Computed values

* the reaction CCO* → C2* + O* on Ru(10-15): harmonic transition-state theory on optB88-vdW//rev-vdW-DF2 (remark: the same calculation in rev-vdW-DF2 missed its lab check on barriers) decadic logarithm of the forward rate coefficient in s⁻¹ at 200 °C 1.4, decadic logarithm of the forward rate coefficient in s⁻¹ at 300 °C 3.5, decadic logarithm of the forward rate coefficient in s⁻¹ at 400 °C 4.9, lg(k_rev/s⁻¹) at 300 °C, site-normalised, unit coverages -5.1
* CH3N* → CH3* + N* on the Hf/N-terminated HfN(100) surface: harmonic transition-state theory on RPBE//rev-vdW-DF2 (remark: the program warned about an electronic state) decadic logarithm of the forward rate coefficient in s⁻¹ at 200 °C -13.2, decadic logarithm of the forward rate coefficient in s⁻¹ at 300 °C -8.8, decadic logarithm of the forward rate coefficient in s⁻¹ at 400 °C -5.7, lg(k_rev/s⁻¹) at 300 °C, site-normalised, unit coverages -4.0
* WO(C2H5)Cl3* dissociation into WOCl3* and C2H5* on W(110): harmonic transition-state theory on r²SCAN+rVV10//rev-vdW-DF2 (remark: the same calculation in rev-vdW-DF2 missed its lab check on barriers; a lower path, on which other bonds change too, may exist; only an estimate, as no saddle converged) decadic logarithm of the forward rate coefficient in s⁻¹ at 200 °C -0.8, decadic logarithm of the forward rate coefficient in s⁻¹ at 300 °C 1.5, decadic logarithm of the forward rate coefficient in s⁻¹ at 400 °C 3.1, lg(k_rev/s⁻¹) at 300 °C, site-normalised, unit coverages -7.0
* the reaction Mo(CH3)F5* → MoF5* + CH3* on Mo(321): harmonic transition-state theory on rev-vdW-DF2 (remark: this method missed its lab check on barriers; further bonds break past the saddle) decadic logarithm of the forward rate coefficient in s⁻¹ at 200 °C 12.4, decadic logarithm of the forward rate coefficient in s⁻¹ at 300 °C 12.4, decadic logarithm of the forward rate coefficient in s⁻¹ at 400 °C 12.4, lg(k_rev/s⁻¹) at 300 °C, site-normalised, unit coverages -2.8
* surface reaction Ti(N(CH3)2)Cl2(ads) → TiCl2(ads) + N(CH3)2(ads) on Al-terminated Al3Ti(110): harmonic transition-state theory on r²SCAN+rVV10//rev-vdW-DF2 (remark: the same calculation in rev-vdW-DF2 missed its lab check on barriers; may include the slab's own magnetism) decadic logarithm of the forward rate coefficient in s⁻¹ at 200 °C 4.0, decadic logarithm of the forward rate coefficient in s⁻¹ at 300 °C 5.5, decadic logarithm of the forward rate coefficient in s⁻¹ at 400 °C 6.6, lg(k_rev/s⁻¹) at 300 °C, site-normalised, unit coverages 6.0
* reaction Rh(acac)(CO)* → Rh(acac)* + CO* on Si-terminated MnP-type RhSi(011) (axes b < a < c), acac: acetylacetonate: harmonic transition-state theory on optB88-vdW//rev-vdW-DF2 (remark: the same calculation in rev-vdW-DF2 missed its lab check on barriers) decadic logarithm of the forward rate coefficient in s⁻¹ at 200 °C 2.1, decadic logarithm of the forward rate coefficient in s⁻¹ at 300 °C 3.9, decadic logarithm of the forward rate coefficient in s⁻¹ at 400 °C 5.1, lg(k_rev/s⁻¹) at 300 °C, site-normalised, unit coverages 5.4
* scission of surface-bound CH3CH into surface-bound CH3 and CH on the Al/Ni termination of NiAl(110): harmonic transition-state theory on rev-vdW-DF2 (remark: this method missed its lab check on barriers) decadic logarithm of the forward rate coefficient in s⁻¹ at 200 °C 1.8, decadic logarithm of the forward rate coefficient in s⁻¹ at 300 °C 3.8, decadic logarithm of the forward rate coefficient in s⁻¹ at 400 °C 5.2, lg(k_rev/s⁻¹) at 300 °C, site-normalised, unit coverages 3.9
* reaction C6H6* → cyclo[CCHCHCHCHCH]* + H* on Si-terminated hexagonal MoSi2(10-11): harmonic transition-state theory on optB88-vdW//rev-vdW-DF2 (remark: the same calculation in rev-vdW-DF2 missed its lab check on barriers) decadic logarithm of the forward rate coefficient in s⁻¹ at 200 °C 1.6, decadic logarithm of the forward rate coefficient in s⁻¹ at 300 °C 3.4, decadic logarithm of the forward rate coefficient in s⁻¹ at 400 °C 4.7, lg(k_rev/s⁻¹) at 300 °C, site-normalised, unit coverages 1.8, base-10 logarithm of the reactive sticking coefficient at 300 °C -6.8